According to DFT-PBEsol, a neutral Pd vacancy in VPt2Pd [P4/mmm] (32-atom cell, from the pure elements) has a defect formation energy of 1.82 eV. At the DFT-r2SCAN level, a neutral Pd-on-Au antisite (next to 5 Au and 5 Zr) in Zr2PdAu3 [P4mm] (24-atom cell) shows a density of states within about 0.4 eV of the Fermi level of 0.383 states/eV per atom. At the DFT-r2SCAN level, the (110) surface of Zr2PdAl [P4/mmm] (10.6 Å film) shows a surface energy of 1.62 J/m². According to DFT-r2SCAN, a thin film exposing the (0001) face of Ge₃N₄ (thickness ≈ 8 Å, P substituted for the outermost N) has an ionization potential of 6.02 eV. According to MACE-MPA-0 (machine-learned potential), the (11-20) surface of Co5Cu [P-6m2] (4.9 Å film) has a surface energy of 2.37 J/m². At the DFT-PBEsol level, Sc₂Ge [P4/nmm] shows a volume of 20.0 Å³ per atom. According to rVV10, a 2D form of Y₂GeCl₂ [R3̄m] (layer count 1) has a cleavage energy of 0.26 J/m². At the vdW-DF2 level, BaAg4Sb2 [P42/mnm] (remark: doubtful: it includes the strain energy of another functional's geometry) shows an energy of formation of -0.22 eV per atom.